Calculated properties

HSE06 hybrid DFT gives Mo3VSe3Te5 (space group P3m1) a net magnetic moment of 0.1 μB/atom.